Relaxed structures from a DFT study of these cases:
- a 2-atom Mg cluster on α-cristobalite SiO2(101) with 4.9 single silanols per nm²
- a single Mg adatom on α-cristobalite SiO2(101) with 4.9 single silanols per nm²
- a 3-atom Mg cluster on α-cristobalite SiO2(101) with 4.9 single silanols per nm²
- a 4-atom Mg cluster on α-cristobalite SiO2(101) with 4.9 single silanols per nm²
- a 5-atom Mg cluster on α-cristobalite SiO2(101) with 4.9 single silanols per nm²
- a 6-atom Mg cluster on α-cristobalite SiO2(101) with 4.9 single silanols per nm²

They can include metastable forms and reference structures, such as a clean host or a free molecule. Learned potentials proposed many of the starting structures, and made any amorphous part.

A slab (H16MgO64Si32), relaxed in r2SCAN+rVV10 with the first 40 atoms held:
113
Lattice="12.8567 0 0 -2.0524 12.6918 0 0 0 26.8" pbc="T T F"
H 7.08 2.814 2
H 3.353 5.987 2
H -0.375 9.16 2
H 8.755 12.333 2
H 1.73 0.184 2.474
H 10.859 3.357 2.474
H 7.132 6.53 2.474
H 3.405 9.703 2.474
O 5.86 1.102 3.332
O 2.133 4.275 3.332
O 11.262 7.448 3.332
O 7.535 10.621 3.332
Si 6.589 2.542 3.355
Si 2.862 5.715 3.355
Si -0.866 8.888 3.355
Si 8.264 12.061 3.355
Si 2.254 0.294 3.843
O 9.267 0.518 3.774
Si 11.383 3.467 3.843
O 5.539 3.691 3.774
Si 7.656 6.64 3.843
O 1.812 6.864 3.774
Si 3.929 9.813 3.843
O 10.941 10.037 3.774
O 0 2.816 3.898
O 9.129 5.989 3.898
O 5.402 9.162 3.898
O 1.675 12.335 3.898
Si 5.232 0.017 4.345
O 2.383 1.84 4.29
Si 1.505 3.19 4.345
O 11.512 5.013 4.29
Si 10.634 6.363 4.345
O 7.785 8.186 4.29
Si 6.907 9.536 4.345
O 4.058 11.359 4.29
O 7.806 2.578 4.414
O 4.078 5.75 4.414
O 0.351 8.923 4.414
O 9.48 12.096 4.414
Si 9.106 1.72 4.85
O 10.408 2.676 4.865
Si 5.378 4.891 4.852
O 6.679 5.849 4.864
Si 1.651 8.065 4.852
O 2.952 9.022 4.864
Si 10.78 11.238 4.852
O -0.775 12.195 4.864
O 5.247 0.663 5.823
O 1.519 3.834 5.825
O 10.654 7.009 5.823
O 6.909 10.178 5.827
O 8.925 1.139 6.347
O 5.193 4.302 6.345
O 1.463 7.483 6.347
O 10.594 10.655 6.347
Si 4.569 0.44 7.265
O 0.052 2.205 7.266
Si 0.847 3.617 7.271
O 9.171 5.384 7.252
Si 9.973 6.79 7.265
O 5.448 8.559 7.287
Si 6.245 9.967 7.281
O 1.724 11.721 7.255
O 3.561 1.66 7.591
O -0.159 4.836 7.6
O 8.972 8.014 7.587
O 5.252 11.195 7.62
Si 9.402 1.381 7.876
Si 5.67 4.536 7.876
Si 1.943 7.712 7.878
Si 11.075 10.883 7.878
O 10.863 0.755 8.148
O 7.137 3.918 8.138
O 3.405 7.085 8.136
O -0.316 10.267 8.138
O 9.535 2.953 8.213
O 5.796 6.109 8.209
O 2.072 9.283 8.222
O -1.659 12.455 8.222
O 5.726 0.466 8.396
Si 12.413 1.133 8.382
O 2.008 3.638 8.399
Si 8.68 4.314 8.374
O 11.13 6.806 8.397
Si 4.949 7.472 8.391
O 7.418 9.989 8.398
Si 1.231 10.651 8.377
Si 3.336 2.78 8.743
Si -0.393 5.96 8.747
Si 8.741 9.127 8.744
O 8.335 0.634 8.836
O 4.61 3.773 8.832
O 0.877 6.956 8.834
O 10.016 10.121 8.837
Si 5.012 12.327 8.758
O -0.214 1.765 9.866
O 8.911 4.957 9.851
O 5.157 8.078 9.882
O 1.459 11.299 9.853
H 0.694 1.732 10.197
O 2.983 2.066 10.164
H 9.812 4.903 10.196
O -0.745 5.257 10.173
H 6.062 8.087 10.218
O 8.395 8.41 10.163
H 2.353 11.225 10.211
O 4.659 11.661 10.199
H 3.464 1.267 10.4
H -0.229 4.492 10.444
H 8.868 7.605 10.395
H 5.308 11.086 10.616
Mg 8.333 12.015 11.807

A slab (H16MgO64Si32), relaxed in r2SCAN+rVV10 with the first 40 atoms held:
113
Lattice="12.8567 0 0 -2.0524 12.6918 0 0 0 26.8" pbc="T T F"
H 7.08 2.814 2
H 3.353 5.987 2
H -0.375 9.16 2
H 8.755 12.333 2
H 1.73 0.184 2.474
H 10.859 3.357 2.474
H 7.132 6.53 2.474
H 3.405 9.703 2.474
O 5.86 1.102 3.332
O 2.133 4.275 3.332
O 11.262 7.448 3.332
O 7.535 10.621 3.332
Si 6.589 2.542 3.355
Si 2.862 5.715 3.355
Si -0.866 8.888 3.355
Si 8.264 12.061 3.355
Si 2.254 0.294 3.843
O 9.267 0.518 3.774
Si 11.383 3.467 3.843
O 5.539 3.691 3.774
Si 7.656 6.64 3.843
O 1.812 6.864 3.774
Si 3.929 9.813 3.843
O 10.941 10.037 3.774
O 0 2.816 3.898
O 9.129 5.989 3.898
O 5.402 9.162 3.898
O 1.675 12.335 3.898
Si 5.232 0.017 4.345
O 2.383 1.84 4.29
Si 1.505 3.19 4.345
O 11.512 5.013 4.29
Si 10.634 6.363 4.345
O 7.785 8.186 4.29
Si 6.907 9.536 4.345
O 4.058 11.359 4.29
O 7.806 2.578 4.414
O 4.078 5.75 4.414
O 0.351 8.923 4.414
O 9.48 12.096 4.414
Si 5.381 4.894 4.848
Si 9.102 1.718 4.852
O 10.407 2.67 4.865
O 6.68 5.852 4.862
Si 1.651 8.064 4.852
O 2.95 9.023 4.864
Si 10.78 11.238 4.853
O -0.774 12.193 4.864
O 5.226 0.652 5.83
O 1.529 3.808 5.835
O 10.658 7.011 5.822
O 6.932 10.192 5.816
O 8.871 1.145 6.343
O 5.216 4.319 6.346
O 1.469 7.473 6.345
O 10.596 10.661 6.352
O 9.241 5.335 7.248
O 5.434 8.559 7.214
Si 4.575 0.469 7.292
O 0.039 2.198 7.289
Si 0.863 3.591 7.286
Si 9.999 6.765 7.269
Si 6.246 9.959 7.251
O 1.718 11.751 7.329
O 3.591 1.699 7.629
O -0.132 4.827 7.592
O 8.967 7.962 7.604
O 5.24 11.177 7.582
Si 9.387 1.336 7.867
Si 5.709 4.577 7.867
Si 1.948 7.698 7.876
Si 11.047 10.877 7.893
O 10.85 0.689 8.035
O 7.166 3.947 8.141
O 3.421 7.097 8.137
O 9.529 2.899 8.247
O 5.835 6.151 8.198
O 2.061 9.278 8.204
O -0.336 10.262 8.158
O -1.683 12.442 8.267
O 5.758 0.481 8.396
Si 12.37 1.118 8.38
O 2.016 3.611 8.42
Si 8.722 4.29 8.382
O 11.164 6.803 8.393
Si 4.966 7.501 8.355
O 7.4 9.952 8.383
Si 1.211 10.632 8.38
Si -0.373 5.936 8.748
Si 8.722 9.091 8.743
Si 5.011 12.285 8.742
O 8.348 0.569 8.846
Si 3.384 2.829 8.781
O 4.639 3.848 8.828
O 0.896 6.938 8.841
O 9.993 10.087 8.829
O 12.531 1.808 9.84
O 8.96 4.953 9.85
O 5.2 8.173 9.82
O 1.426 11.203 9.917
O 4.619 11.551 10.143
O 3.183 2.162 10.242
H 9.867 4.916 10.184
O -0.726 5.207 10.159
H 6.106 8.13 10.158
O 8.353 8.384 10.162
H 2.357 11.313 10.183
H 5.029 10.701 10.34
H -0.292 4.369 10.355
H 8.798 7.562 10.39
H 0.066 1.268 10.549
H 3.944 2.091 10.822
Mg -0.112 11.906 11.504

A slab (H16MgO64Si32), relaxed in r2SCAN+rVV10 with the first 40 atoms held:
113
Lattice="12.8567 0 0 -2.0524 12.6918 0 0 0 26.8" pbc="T T F"
H 7.08 2.814 2
H 3.353 5.987 2
H -0.375 9.16 2
H 8.755 12.333 2
H 1.73 0.184 2.474
H 10.859 3.357 2.474
H 7.132 6.53 2.474
H 3.405 9.703 2.474
O 5.86 1.102 3.332
O 2.133 4.275 3.332
O 11.262 7.448 3.332
O 7.535 10.621 3.332
Si 6.589 2.542 3.355
Si 2.862 5.715 3.355
Si -0.866 8.888 3.355
Si 8.264 12.061 3.355
Si 2.254 0.294 3.843
O 9.267 0.518 3.774
Si 11.383 3.467 3.843
O 5.539 3.691 3.774
Si 7.656 6.64 3.843
O 1.812 6.864 3.774
Si 3.929 9.813 3.843
O 10.941 10.037 3.774
O 0 2.816 3.898
O 9.129 5.989 3.898
O 5.402 9.162 3.898
O 1.675 12.335 3.898
Si 5.232 0.017 4.345
O 2.383 1.84 4.29
Si 1.505 3.19 4.345
O 11.512 5.013 4.29
Si 10.634 6.363 4.345
O 7.785 8.186 4.29
Si 6.907 9.536 4.345
O 4.058 11.359 4.29
O 7.806 2.578 4.414
O 4.078 5.75 4.414
O 0.351 8.923 4.414
O 9.48 12.096 4.414
Si 9.106 1.718 4.852
O 10.407 2.676 4.865
Si 5.379 4.893 4.85
O 6.68 5.849 4.864
Si 1.651 8.064 4.852
O 2.952 9.022 4.864
Si 10.78 11.237 4.852
O -0.775 12.194 4.864
O 5.23 0.657 5.829
O 1.52 3.833 5.824
O 10.65 7.008 5.824
O 6.931 10.185 5.821
O 8.917 1.137 6.348
O 5.2 4.315 6.348
O 1.468 7.473 6.344
O 10.587 10.654 6.346
O 5.448 8.555 7.241
Si 4.572 0.449 7.287
O 0.053 2.196 7.259
Si 0.843 3.608 7.267
O 9.192 5.37 7.263
Si 9.98 6.785 7.27
Si 6.249 9.961 7.26
O 1.721 11.734 7.298
O 3.583 1.679 7.63
O -0.164 4.828 7.595
O 8.969 7.999 7.601
O 5.245 11.182 7.585
Si 9.401 1.359 7.879
Si 5.68 4.559 7.876
Si 1.946 7.708 7.874
Si 11.071 10.877 7.877
O 10.867 0.741 8.132
O 7.14 3.93 8.148
O 3.414 7.092 8.137
O -0.323 10.248 8.124
O 9.523 2.929 8.23
O 5.814 6.13 8.217
O 2.071 9.28 8.207
O -1.655 12.447 8.224
O 5.75 0.469 8.399
Si 12.414 1.124 8.377
O 2 3.634 8.398
Si 8.691 4.303 8.382
O 11.142 6.809 8.398
Si 4.958 7.491 8.369
O 7.405 9.975 8.394
Si 1.218 10.64 8.392
Si -0.387 5.952 8.743
Si 8.735 9.125 8.746
Si 5.017 12.292 8.744
O 8.344 0.594 8.839
Si 3.344 2.815 8.765
O 4.613 3.816 8.838
O 0.888 6.942 8.831
O 10.007 10.119 8.834
O 5.189 8.148 9.841
O -0.22 1.767 9.855
O 8.921 4.941 9.864
O 1.405 11.233 9.889
H 0.668 1.68 10.225
O 3.002 2.162 10.214
H 9.829 4.906 10.195
O -0.741 5.243 10.167
H 6.091 8.095 10.184
O 8.379 8.42 10.171
H 2.307 11.276 10.228
O 4.676 11.567 10.161
H -0.247 4.456 10.416
H 8.875 7.637 10.426
H 5.098 10.723 10.351
H 3.698 1.692 10.686
Mg 6.659 2.459 11.788

A slab (H16MgO64Si32), relaxed in PBEsol with the first 40 atoms held:
113
Lattice="12.8567 0 0 -2.0524 12.6918 0 0 0 26.8" pbc="T T F"
H 7.08 2.814 2
H 3.353 5.987 2
H -0.375 9.16 2
H 8.755 12.333 2
H 1.73 0.184 2.474
H 10.859 3.357 2.474
H 7.132 6.53 2.474
H 3.405 9.703 2.474
O 5.86 1.102 3.332
O 2.133 4.275 3.332
O 11.262 7.448 3.332
O 7.535 10.621 3.332
Si 6.589 2.542 3.355
Si 2.862 5.715 3.355
Si -0.866 8.888 3.355
Si 8.264 12.061 3.355
Si 2.254 0.294 3.843
O 9.267 0.518 3.774
Si 11.383 3.467 3.843
O 5.539 3.691 3.774
Si 7.656 6.64 3.843
O 1.812 6.864 3.774
Si 3.929 9.813 3.843
O 10.941 10.037 3.774
O 0 2.816 3.898
O 9.129 5.989 3.898
O 5.402 9.162 3.898
O 1.675 12.335 3.898
Si 5.232 0.017 4.345
O 2.383 1.84 4.29
Si 1.505 3.19 4.345
O 11.512 5.013 4.29
Si 10.634 6.363 4.345
O 7.785 8.186 4.29
Si 6.907 9.536 4.345
O 4.058 11.359 4.29
O 7.806 2.578 4.414
O 4.078 5.75 4.414
O 0.351 8.923 4.414
O 9.48 12.096 4.414
Si 9.103 1.717 4.867
O 10.415 2.669 4.882
Si 5.384 4.894 4.862
O 6.687 5.854 4.879
Si 1.653 8.062 4.87
O 2.957 9.023 4.88
Si 10.782 11.238 4.873
O -0.766 12.192 4.88
O 5.223 0.646 5.841
O 1.544 3.798 5.847
O 10.662 7.007 5.831
O 6.942 10.188 5.825
O 8.849 1.164 6.372
O 5.221 4.339 6.378
O 1.469 7.49 6.382
O 10.596 10.697 6.397
O 5.416 8.548 7.215
Si 4.574 0.434 7.306
O 0.047 2.161 7.29
Si 0.867 3.563 7.297
O 9.233 5.312 7.255
Si 9.998 6.747 7.281
Si 6.241 9.947 7.258
O 1.719 11.709 7.331
O 3.568 1.66 7.647
O -0.149 4.794 7.586
O 8.957 7.947 7.607
O 5.23 11.172 7.572
Si 9.353 1.338 7.911
Si 5.693 4.6 7.915
Si 1.92 7.691 7.936
Si 11.022 10.893 7.959
O 10.824 0.691 8.065
O 7.15 3.971 8.224
O 3.405 7.108 8.217
O -0.357 10.287 8.243
O 9.499 2.897 8.332
O 5.82 6.171 8.28
O 2.018 9.264 8.317
O 5.754 0.473 8.416
Si 12.336 1.145 8.434
Si 8.716 4.311 8.44
O 11.163 6.793 8.412
Si 4.953 7.534 8.408
O 7.39 9.947 8.403
O -1.722 12.452 8.398
O 2.014 3.596 8.45
Si 1.2 10.65 8.455
Si 3.386 2.796 8.794
Si -0.395 5.882 8.769
Si 8.702 9.06 8.767
Si 4.993 12.25 8.768
O 8.33 0.543 8.896
O 4.611 3.855 8.866
O 0.882 6.882 8.891
O 9.972 10.065 8.882
O 12.452 1.924 9.866
O 8.997 5.027 9.885
O 5.223 8.258 9.853
O 1.458 11.292 9.96
H 6.161 8.223 10.148
O 4.58 11.465 10.146
O 3.283 2.023 10.239
H -0.5 4.165 10.223
H 9.938 5 10.171
O -0.787 5.101 10.154
O 8.299 8.313 10.168
H 4.903 10.546 10.242
H 2.415 11.378 10.193
H 8.649 7.411 10.301
H 0.055 1.418 10.594
H 3.494 2.535 11.039
Mg 0.026 12.62 11.353

A slab (H16MgO64Si32), relaxed in rev-vdW-DF2 with the first 40 atoms held:
113
Lattice="12.8567 0 0 -2.0524 12.6918 0 0 0 26.8" pbc="T T F"
H 7.08 2.814 2
H 3.353 5.987 2
H -0.375 9.16 2
H 8.755 12.333 2
H 1.73 0.184 2.474
H 10.859 3.357 2.474
H 7.132 6.53 2.474
H 3.405 9.703 2.474
O 5.86 1.102 3.332
O 2.133 4.275 3.332
O 11.262 7.448 3.332
O 7.535 10.621 3.332
Si 6.589 2.542 3.355
Si 2.862 5.715 3.355
Si -0.866 8.888 3.355
Si 8.264 12.061 3.355
Si 2.254 0.294 3.843
O 9.267 0.518 3.774
Si 11.383 3.467 3.843
O 5.539 3.691 3.774
Si 7.656 6.64 3.843
O 1.812 6.864 3.774
Si 3.929 9.813 3.843
O 10.941 10.037 3.774
O 0 2.816 3.898
O 9.129 5.989 3.898
O 5.402 9.162 3.898
O 1.675 12.335 3.898
Si 5.232 0.017 4.345
O 2.383 1.84 4.29
Si 1.505 3.19 4.345
O 11.512 5.013 4.29
Si 10.634 6.363 4.345
O 7.785 8.186 4.29
Si 6.907 9.536 4.345
O 4.058 11.359 4.29
O 7.806 2.578 4.414
O 4.078 5.75 4.414
O 0.351 8.923 4.414
O 9.48 12.096 4.414
Si 9.102 1.714 4.871
O 10.416 2.671 4.892
Si 5.382 4.891 4.867
O 6.688 5.853 4.889
Si 1.652 8.06 4.871
O 2.958 9.024 4.89
Si 10.78 11.235 4.873
O -0.766 12.193 4.892
O 5.226 0.656 5.842
O 1.534 3.812 5.848
O 10.664 7.017 5.832
O 6.938 10.198 5.827
O 8.855 1.136 6.37
O 5.207 4.308 6.373
O 1.46 7.459 6.372
O 10.582 10.654 6.381
O 5.445 8.54 7.234
Si 4.576 0.46 7.314
O 0.056 2.167 7.307
Si 0.866 3.58 7.307
O 9.255 5.31 7.265
Si 10.002 6.759 7.286
Si 6.249 9.956 7.27
O 1.73 11.726 7.351
O -0.154 4.809 7.617
O 8.945 7.949 7.62
O 5.222 11.17 7.601
O 3.569 1.686 7.656
Si 9.396 1.31 7.9
Si 5.724 4.557 7.9
Si 1.961 7.673 7.911
Si 11.061 10.849 7.929
O 10.862 0.634 8.039
O 7.182 3.897 8.162
O 5.882 6.136 8.247
O 3.437 7.044 8.158
O -0.321 10.208 8.172
O 9.572 2.877 8.299
O 2.103 9.257 8.254
O -1.649 12.416 8.337
O 5.763 0.499 8.428
Si 12.379 1.093 8.415
Si 8.74 4.268 8.418
O 11.166 6.818 8.425
Si 4.982 7.481 8.392
O 7.405 9.968 8.417
Si 1.227 10.61 8.427
O 2.016 3.619 8.46
Si 3.385 2.817 8.824
Si -0.379 5.922 8.788
Si 8.716 9.074 8.781
Si 5.004 12.273 8.783
O 8.361 0.547 8.902
O 4.651 3.838 8.884
O 0.91 6.912 8.894
O 10.007 10.059 8.888
O 12.502 1.806 9.881
O 8.962 4.952 9.893
O 5.2 8.167 9.867
O 1.413 11.188 9.968
H 9.88 4.914 10.232
O -0.759 5.189 10.206
H 6.118 8.127 10.206
O 8.325 8.348 10.201
H 2.348 11.306 10.248
O 4.6 11.527 10.19
O 3.196 2.131 10.294
H -0.334 4.332 10.395
H 8.731 7.484 10.389
H 4.98 10.645 10.355
H 0.037 1.264 10.605
H 3.937 2.205 10.914
Mg -0.209 12.079 11.649

A slab (H16Mg2O64Si32), relaxed in r2SCAN+rVV10 with the first 40 atoms held:
114
Lattice="12.8567 0 0 -2.0524 12.6918 0 0 0 26.8" pbc="T T F"
H 7.08 2.814 2
H 3.353 5.987 2
H -0.375 9.16 2
H 8.755 12.333 2
H 1.73 0.184 2.474
H 10.859 3.357 2.474
H 7.132 6.53 2.474
H 3.405 9.703 2.474
O 5.86 1.102 3.332
O 2.133 4.275 3.332
O 11.262 7.448 3.332
O 7.535 10.621 3.332
Si 6.589 2.542 3.355
Si 2.862 5.715 3.355
Si -0.866 8.888 3.355
Si 8.264 12.061 3.355
Si 2.254 0.294 3.843
O 9.267 0.518 3.774
Si 11.383 3.467 3.843
O 5.539 3.691 3.774
Si 7.656 6.64 3.843
O 1.812 6.864 3.774
Si 3.929 9.813 3.843
O 10.941 10.037 3.774
O 0 2.816 3.898
O 9.129 5.989 3.898
O 5.402 9.162 3.898
O 1.675 12.335 3.898
Si 5.232 0.017 4.345
O 2.383 1.84 4.29
Si 1.505 3.19 4.345
O 11.512 5.013 4.29
Si 10.634 6.363 4.345
O 7.785 8.186 4.29
Si 6.907 9.536 4.345
O 4.058 11.359 4.29
O 7.806 2.578 4.414
O 4.078 5.75 4.414
O 0.351 8.923 4.414
O 9.48 12.096 4.414
Si 1.653 8.066 4.848
Si 9.106 1.721 4.852
O 10.409 2.675 4.865
Si 5.374 4.891 4.851
O 6.68 5.843 4.864
O 2.953 9.023 4.863
Si 10.78 11.236 4.853
O -0.777 12.196 4.864
O 5.257 0.673 5.816
O 1.506 3.836 5.823
O 10.671 6.987 5.831
O 6.911 10.176 5.829
O 5.147 4.304 6.337
O 1.474 7.483 6.341
O 10.6 10.652 6.35
O 8.935 1.154 6.357
O 1.725 11.721 7.223
Si 4.579 0.434 7.254
O 0.08 2.209 7.304
Si 0.865 3.631 7.284
O 9.183 5.38 7.28
Si 10.009 6.772 7.284
O 5.51 8.524 7.301
Si 6.277 9.948 7.295
O 3.567 1.647 7.587
O -0.147 4.837 7.627
O 9.013 8.004 7.59
O 5.266 11.159 7.646
Si 9.395 1.378 7.892
Si 5.671 4.503 7.857
Si 1.982 7.728 7.859
Si 11.091 10.86 7.88
O 7.139 3.858 8.019
O 3.435 7.079 8.104
O -0.292 10.258 8.125
O 10.867 0.761 8.167
O 5.813 6.066 8.225
O 2.119 9.3 8.193
O -1.652 12.439 8.224
O 9.527 2.943 8.273
O 5.736 0.441 8.38
Si 12.422 1.11 8.369
O 2.048 3.655 8.381
Si 8.652 4.303 8.367
O 11.167 6.785 8.415
Si 4.981 7.442 8.396
O 7.464 9.982 8.395
Si 1.255 10.652 8.354
Si 3.348 2.766 8.739
O 8.338 0.609 8.84
O 4.642 3.729 8.842
Si -0.333 5.973 8.768
O 0.907 7.008 8.828
Si 8.772 9.103 8.758
Si 5.013 12.301 8.772
O 10.046 10.101 8.852
O 8.8 5.005 9.826
O 1.481 11.305 9.828
O -0.205 1.718 9.894
O 5.144 8.035 9.893
H 0.729 1.868 10.131
O 2.943 2.046 10.146
O -0.467 5.191 10.184
H 6.04 8.126 10.241
O 8.441 8.353 10.161
H 2.375 11.234 10.19
O 4.64 11.667 10.218
H 8.787 7.461 10.285
H 3.384 1.221 10.376
H 9.169 4.464 10.545
H 5.338 11.245 10.742
H -0.321 5.67 11.002
Mg 11.154 2.439 11.423
Mg 7.842 12.087 11.99

A slab (H16Mg2O64Si32), relaxed in r2SCAN+rVV10 with the first 40 atoms held:
114
Lattice="12.8567 0 0 -2.0524 12.6918 0 0 0 26.8" pbc="T T F"
H 7.08 2.814 2
H 3.353 5.987 2
H -0.375 9.16 2
H 8.755 12.333 2
H 1.73 0.184 2.474
H 10.859 3.357 2.474
H 7.132 6.53 2.474
H 3.405 9.703 2.474
O 5.86 1.102 3.332
O 2.133 4.275 3.332
O 11.262 7.448 3.332
O 7.535 10.621 3.332
Si 6.589 2.542 3.355
Si 2.862 5.715 3.355
Si -0.866 8.888 3.355
Si 8.264 12.061 3.355
Si 2.254 0.294 3.843
O 9.267 0.518 3.774
Si 11.383 3.467 3.843
O 5.539 3.691 3.774
Si 7.656 6.64 3.843
O 1.812 6.864 3.774
Si 3.929 9.813 3.843
O 10.941 10.037 3.774
O 0 2.816 3.898
O 9.129 5.989 3.898
O 5.402 9.162 3.898
O 1.675 12.335 3.898
Si 5.232 0.017 4.345
O 2.383 1.84 4.29
Si 1.505 3.19 4.345
O 11.512 5.013 4.29
Si 10.634 6.363 4.345
O 7.785 8.186 4.29
Si 6.907 9.536 4.345
O 4.058 11.359 4.29
O 7.806 2.578 4.414
O 4.078 5.75 4.414
O 0.351 8.923 4.414
O 9.48 12.096 4.414
Si 1.647 8.065 4.846
Si 9.105 1.72 4.854
O 10.408 2.674 4.864
Si 5.376 4.892 4.854
O 6.68 5.845 4.865
O 2.954 9.015 4.867
Si 10.782 11.24 4.851
O -0.773 12.195 4.863
O 5.257 0.655 5.826
O 1.543 3.84 5.818
O 10.647 6.996 5.83
O 6.936 10.15 5.838
O 1.411 7.48 6.332
O 8.919 1.149 6.355
O 5.167 4.325 6.352
O 10.608 10.673 6.353
O 0.091 2.152 7.198
O 1.807 11.646 7.249
Si 4.612 0.389 7.277
Si 0.871 3.569 7.251
O 9.207 5.338 7.266
Si 9.996 6.751 7.285
O 5.51 8.492 7.295
Si 6.3 9.905 7.299
O 3.575 1.574 7.63
O -0.16 4.762 7.59
O 8.995 7.965 7.641
O 5.287 11.12 7.63
Si 1.936 7.652 7.849
Si 9.408 1.353 7.887
Si 5.656 4.505 7.886
Si -1.75 10.889 7.879
O 3.403 7.002 7.997
O 10.886 0.746 8.112
O 7.13 3.885 8.08
O -0.282 10.264 8.117
O 9.518 2.917 8.273
O 5.768 6.06 8.309
O 2.078 9.208 8.255
O -1.632 12.453 8.262
O 5.781 0.42 8.394
Si 12.43 1.131 8.352
O 2.027 3.582 8.381
Si 8.662 4.284 8.377
O 11.173 6.749 8.397
Si 4.917 7.433 8.367
O 7.462 9.92 8.422
Si 1.272 10.603 8.374
Si -0.372 5.874 8.747
O 8.371 0.559 8.842
Si 3.341 2.717 8.757
O 4.62 3.701 8.834
O 0.904 6.872 8.825
Si 8.811 9.099 8.791
O 10.059 10.124 8.836
Si 5.049 12.253 8.763
O -0.215 1.847 9.804
O 5.059 8.167 9.812
O 8.779 4.948 9.856
O 1.49 11.257 9.85
H 0.677 1.783 10.172
O 2.972 2.031 10.187
H -0.423 4.214 10.246
H 9.662 5.04 10.231
O -0.652 5.149 10.177
H 2.391 11.209 10.199
O 4.7 11.556 10.192
O 8.732 8.446 10.27
H 3.424 1.217 10.427
H 8.194 7.657 10.385
H 5.173 10.748 10.419
H 4.563 7.787 10.555
Mg -1.018 8.831 11.803
Mg 2.044 7.379 11.895

A slab (H16Mg2O64Si32), relaxed in r2SCAN+rVV10 with the first 40 atoms held:
114
Lattice="12.8567 0 0 -2.0524 12.6918 0 0 0 26.8" pbc="T T F"
H 7.08 2.814 2
H 3.353 5.987 2
H -0.375 9.16 2
H 8.755 12.333 2
H 1.73 0.184 2.474
H 10.859 3.357 2.474
H 7.132 6.53 2.474
H 3.405 9.703 2.474
O 5.86 1.102 3.332
O 2.133 4.275 3.332
O 11.262 7.448 3.332
O 7.535 10.621 3.332
Si 6.589 2.542 3.355
Si 2.862 5.715 3.355
Si -0.866 8.888 3.355
Si 8.264 12.061 3.355
Si 2.254 0.294 3.843
O 9.267 0.518 3.774
Si 11.383 3.467 3.843
O 5.539 3.691 3.774
Si 7.656 6.64 3.843
O 1.812 6.864 3.774
Si 3.929 9.813 3.843
O 10.941 10.037 3.774
O 0 2.816 3.898
O 9.129 5.989 3.898
O 5.402 9.162 3.898
O 1.675 12.335 3.898
Si 5.232 0.017 4.345
O 2.383 1.84 4.29
Si 1.505 3.19 4.345
O 11.512 5.013 4.29
Si 10.634 6.363 4.345
O 7.785 8.186 4.29
Si 6.907 9.536 4.345
O 4.058 11.359 4.29
O 7.806 2.578 4.414
O 4.078 5.75 4.414
O 0.351 8.923 4.414
O 9.48 12.096 4.414
Si 1.645 8.063 4.848
Si 9.106 1.72 4.856
O 10.409 2.675 4.863
Si 5.377 4.892 4.853
O 6.68 5.848 4.865
O 2.954 9.013 4.867
Si 10.782 11.239 4.852
O -0.774 12.195 4.864
O 5.258 0.658 5.824
O 1.538 3.834 5.822
O 10.669 7.011 5.82
O 6.906 10.155 5.839
O 1.397 7.475 6.329
O 8.924 1.163 6.363
O 5.187 4.319 6.352
O 10.609 10.662 6.352
O 0.115 2.138 7.224
O 9.232 5.316 7.208
Si 4.616 0.388 7.276
Si 0.882 3.563 7.265
Si 10.016 6.731 7.26
O 5.483 8.516 7.315
Si 6.279 9.926 7.31
O 1.821 11.641 7.25
O 3.572 1.573 7.624
O -0.153 4.751 7.613
O 8.984 7.922 7.619
O 5.29 11.141 7.688
Si 1.932 7.64 7.846
Si 9.423 1.363 7.894
Si 5.673 4.505 7.886
Si -1.735 10.863 7.877
O 3.398 6.976 7.967
O 10.896 0.746 8.111
O 7.157 3.91 8.101
O -0.264 10.249 8.105
O 2.094 9.196 8.245
O 9.542 2.927 8.29
O 5.774 6.064 8.301
O -1.636 12.423 8.273
O 5.784 0.44 8.39
Si 12.443 1.111 8.369
O 2.046 3.587 8.387
Si 8.696 4.298 8.359
O 11.174 6.752 8.387
Si 4.901 7.423 8.357
O 7.484 9.93 8.395
Si 1.289 10.591 8.374
Si 8.81 9.079 8.731
Si 3.357 2.713 8.756
O 4.641 3.694 8.831
Si -0.372 5.879 8.757
O 0.909 6.864 8.832
O 10.079 10.064 8.825
Si 5.051 12.294 8.809
O 8.385 0.589 8.857
O -0.2 1.807 9.827
O 8.886 5.039 9.805
O 5.004 8.135 9.812
O 1.507 11.24 9.848
H 0.69 1.732 10.197
O 2.995 2.033 10.189
H 9.767 4.967 10.195
O -0.728 5.174 10.179
H 8.64 7.388 10.197
O 8.58 8.357 10.2
H 2.403 11.191 10.209
O 4.671 11.678 10.258
H 3.473 1.24 10.447
H -0.353 4.304 10.352
H 4.871 7.61 10.609
H 5.331 11.174 10.765
Mg 7.287 9.283 11.857
Mg 6.169 6.21 12.954
